DFT results

CoAl<sub>2</sub>BO<sub>6</sub> [Pnma], non-spin-polarized by r2SCAN+U => formation energy -2.6 eV per atom
Zn<sub>2</sub>InOF<sub>5</sub> [P2<sub>1</sub>] by r2SCAN+rVV10 => formation energy -2.5 eV per atom
CuBe<sub>4</sub>AlO<sub>6</sub> [R-3m] by r2SCAN+U => formation energy -2.8 eV per atom
C15 LaMg<sub>2</sub> [Fd-3m] by GGA-PBEsol => formation energy -0.1 eV per atom
Cd4AsPI2 [Pc] by r2SCAN+rVV10 => formation energy -0.4 eV per atom
Ca<sub>2</sub>Al<sub>3</sub>Si<sub>5</sub> [Pm] by r²SCAN => formation energy -0.3 eV per atom
Sr<sub>3</sub>La<sub>2</sub>O<sub>5</sub> [I4/mmm] by r²SCAN => formation energy -3.0 eV per atom
WAs<sub>2</sub> [C2/m] by r²SCAN => formation energy -0.1 eV per atom
In3GeO6 [Cmc21] by r²SCAN => formation energy -1.7 eV per atom
Hf<sub>8</sub>C<sub>3</sub>N<sub>4</sub> [C2/m] by r²SCAN => formation energy -1.5 eV per atom
GeMoN<sub>4</sub> [R3m] by r²SCAN => formation energy 0.0 eV per atom
Co<sub>4</sub>Cr<sub>2</sub>O<sub>9</sub> [P-3c1] by r²SCAN => formation energy -1.7 eV per atom